crystal; space group; functional; remark; electron effective mass [electron masses]
ordered In2Se1.5S1.5; Cm; LDA; doubtful; 0.33
Ba2SnF6; Immm; MS0; -; 0.98
GaB4P4Sb; I-4; LDA; -; 0.31
In2AlGaB2As6; P1; LDA; doubtful; 0.31